DFT results

According to harmonic transition-state theory on r2SCAN+rVV10//rev-vdW-DF2, the formation of CH3C(O)CHC(CH2)O* + OH* from acac* + O* on the Ru(10-11) facet (acac: acetylacetonate) (remark: the same calculation in rev-vdW-DF2 missed its lab check on barriers) has a log10 of the forward rate constant in s⁻¹ (200 °C, per site at unit coverages) of 1.3, a log10 of the forward rate constant in s⁻¹ (300 °C, per site at unit coverages) of 3.4, a log10 of the forward rate constant in s⁻¹ (400 °C, per site at unit coverages) of 4.9 and a log10 of the backward rate constant in s⁻¹ (300 °C, per site at unit coverages) of 3.1. According to DD-r2SCAN, the germanium–vacancy pair in Si (in its lowest form at each charge) (remark: the spin is unsure) has a relaxation volume (charge -1, Fermi level at the valence band top) of -17.3 Å³, a relaxation volume (charge -1, Fermi level at the conduction band bottom) of -14.6 Å³, a slope of the formation energy with tensile biaxial strain in the (001) plane (charge -1, Fermi level at the valence band top, minimum over orientations) of 55 meV/%, a slope of the formation energy with tensile biaxial strain in the (001) plane (charge -1, Fermi level at the valence band top, maximum over orientations) of 296 meV/%, a slope of the formation energy with tensile strain under uniaxial stress along [110] (charge -1, Fermi level at the valence band top, minimum over orientations) of 19 meV/% and a slope of the formation energy with tensile strain under uniaxial stress along [110] (charge -1, Fermi level at the valence band top, maximum over orientations) of 214 meV/%. According to harmonic transition-state theory on rev-vdW-DF2, the reaction Ir(acac)* + H* → Ir* + Hacac* on Al/Ir-terminated IrAl(110) (Hacac: acetylacetone (enol), acac: acetylacetonate) (remark: this method missed its lab check on barriers) has a log10 of the forward rate constant in s⁻¹ (200 °C, per site at unit coverages) of -4.6, a log10 of the forward rate constant in s⁻¹ (300 °C, per site at unit coverages) of -1.6, a log10 of the forward rate constant in s⁻¹ (400 °C, per site at unit coverages) of 0.6 and a log10 of the backward rate constant in s⁻¹ (300 °C, per site at unit coverages) of 5.9. According to rev-vdW-DF2, Cu_6 cluster on the clean m-ZrO2(-111) surface (unreacted with the surface) (remark: the same calculation in r2SCAN+rVV10 missed its lab check) has an energy of the heaped or upright form less the flat-lying form of 0.39 eV. According to transition-state theory on rev-vdW-DF2//r2SCAN+rVV10 (no better than guessing on published processes), the initial uptake of bis(ethylcyclopentadienyl)ruthenium after the inhibitor acetic acid (100 Pa; a layer with a one-molecule gap in each cell wherever it stays) on bare TiN(100) compared with a-Si3N4 terminated by 4.3 NH2 and 4.3 NH groups per nm² (precursor at 10 Pa) (remark: this method missed its lab check on sticking probabilities; first steps on ideal surfaces, not a film's selectivity; one patch of a glass that a learned potential made; the slab has a lower form; this approach missed its lab check on selectivity; uptake on Si3N4 is rough; uptake on TiN(100) is rough) has a log10 of the uptake rate on TiN(100) over that on Si3N4 (150 °C) of 19.1, a log10 of the uptake rate on TiN(100) over that on Si3N4 (250 °C) of 15.5 and a log10 of the uptake rate on TiN(100) over that on Si3N4 (350 °C) of 13.1. At the HISS level, N on O's site in amorphous In-Ga-Zn oxide (In:Ga:Zn = 1:1:4) (at an O site originally bonded to Zn at 1.90 Å, Zn at 1.91 Å, In at 2.07 Å, Fermi level at the conduction band minimum, against ½N2 and ½O2) (remark: a learned potential made the glass; not checked against measurements, and a related check on crystals missed; a single hole may be bound too weakly; one site in one model; may include the glass's own relaxation) shows a formation energy (charge 0) of 4.49 eV. At the transition-state theory on ωB97M-V//r2SCAN+rVV10 with a CCSD(T) cluster correction level, the reaction N-SiH2Cl* + N2H4 → N-SiH2(NHNH2)* + HCl (co-reactant's ligand exchange; following N-H* + SiH2Cl2 → N-SiH2Cl* + HCl; the grafted Si is bonded to one NH of the surface) on β-Si3N4(0001) with 6.0 NH2 and 6.0 NH per nm² (1.50 nm² cell) (remark: r2SCAN+rVV10 missed its lab check on barriers; the products lie above the transition state) shows a log10 of the rate of crossing the barrier in s⁻¹ (from the gas at 1 Torr, per free site, 100 °C) of -2.7, a log10 of the rate of crossing the barrier in s⁻¹ (from the gas at 1 Torr, per free site, 200 °C) of -2.1, a log10 of the rate of crossing the barrier in s⁻¹ (from the gas at 1 Torr, per free site, 300 °C) of -1.6, a log10 of the rate of crossing the barrier in s⁻¹ (from the gas at 1 Torr, per free site, 400 °C) of -1.3, a log10 of the rate constant of crossing the barrier in s⁻¹ (from the adsorbed state, 100 °C) of 2.9 and a log10 of the rate constant of crossing the barrier in s⁻¹ (from the adsorbed state, 200 °C) of 4.6. At the r2SCAN with semicore states level, an O atom (bonded to 3 Ga at 1.84 to 1.88 Å) in amorphous multicomponent oxide with In, Ga and Zn cations in a mole ratio of 1:3:2 (defect-free, quenched sample 7) (remark: such values missed their lab check; a learned potential made the glass) shows a quadrupole coupling C_Q of ¹⁷O of 6.10 MHz. According to DFT (PBEsol), antipolar orthorhombic HfO2 (Pbca) with 3.12% of the cations replaced by Ta and 1.56% of the anions by N (stress-free, one quasi-random Hf31TaO63N cell) (remark: not checked against measurements) has an energy relative to the polar Pca21 phase of -15.9 meV per formula unit. According to RPBE, bcc Mo Σ5 (001) twist grain boundary containing Ti (one solute atom per 0.99 nm²) (remark: the same calculation in r2SCAN missed its lab check) has a segregation energy from a substitutional site in bulk Mo (negative if bound) (most stable site) of 0.12 eV. According to HSE06 (partly with r2SCAN force constants) + T-matrix and Boltzmann transport, interstitial iron in AlAs (neutral, 2 unpaired electrons) (remark: the same calculation in r2SCAN missed its lab check; leaves out scattering by the defect's spin or reorientation) has a threshold defect concentration (lowering the lattice thermal conductivity at 300 K by 10%) of 8.3e+18 cm⁻³ and a threshold defect concentration (lowering the lattice thermal conductivity at 300 K by 50%) of 1.1e+20 cm⁻³. According to DFT-LDA, polar o-HfO2 co-doped with cation-site Y (12.5%) and anion-site F (6.25%) (stress-free, one quasi-random Hf28Y4O60F4 cell, single domain, axis 1 the long one and 3 along the polarization as counted from fluorite) (remark: not checked against measurements) has a piezoelectric constant e33 of -1.23 C/m², a piezoelectric constant e31 of -0.86 C/m², a piezoelectric constant e32 of -1.11 C/m², a piezoelectric constant e15 of -0.07 C/m² and a piezoelectric constant e24 of 0.67 C/m². At the r2SCAN on HSE06 geometries level, interstitial H next to interstitial O in hexagonal La2O3 (P-3m1) (charge 0, spin 1/2, about Cs symmetry, nucleus: O with 1 H at 1.47 Å and 4 La at 2.30 to 3.02 Å, part of the defect, 2.02 Å from the atom with the most spin) (remark: this charge is never the stable one; in a test radical the isotropic part was over 25% off the all-electron value) shows an isotropic ¹⁷O hyperfine coupling a of -121 MHz and an axial ¹⁷O hyperfine coupling b (A∥ = a + 2b) of -69.8 MHz. At the ωB97M-V on a saddle from the learned potential OrbMol-v2 level, the gas-phase protolysis Ni(CH2CHCH2)Cp + HCl → Ni(CH2CHCH2)Cl + CpH (remark: not checked against measurements; DFT didn't confirm this saddle) shows a transition-state electronic energy relative to the separated reactants (singlet path) of 63.1 kJ/mol. According to transition-state theory on r2SCAN+rVV10 (no better than guessing on published processes), the initial uptake of bis(ethylcyclopentadienyl)ruthenium after the inhibitor butylphosphonic acid (100 Pa; a full layer wherever it stays) on clean Ru(0001) vs. AlN(0001) with 75% of the surface Al atoms terminated by NH2 and 25% by NH3 (precursor at 10 Pa) (remark: this method missed its lab check on sticking probabilities; first steps on ideal surfaces, not a film's selectivity; this approach missed its lab check on selectivity; uptake on AlN may be too low; uptake on Ru(0001) may be too low) has a log10 of the uptake rate on Ru(0001) over that on AlN (150 °C) of -48.4 and a log10 of the uptake rate on Ru(0001) over that on AlN (250 °C) of -39.4. According to HSE06 ΔSCF on r2SCAN+rVV10 geometries, a C atom (bonded to 3 H and N; one of 2 alike) of intact adsorbed SiH3(NMe2) on bare amorphous InGaZnO4 (coverage 0.86 per nm²) (remark: not checked against measurements; one small patch, and a learned potential made the glass; at best metastable, as a reacted form is lower) has a core-level C 1s binding-energy shift (relative to C bonded to 3 H and N in gaseous SiH3(NMe2)) of -0.33 eV.